## DB_In (back bonds to 2 P + 1 O) near the Al$_2$O$_3$/InP interface on the In-terminated (001) face of InP, interface 2: InP(001)/Al$_2$O$_3$, lower InP face, cation termination, 0.3 Å into InP
TASK results
remark: one site in one model; shallow levels aren't counted; the defect moves or rebonds away from this site
equilibrium charge state with E$_F$ = E$_{VBM}$ of InP: 1 e
lowest-energy charge state with the Fermi level at the InP CBM: -1 e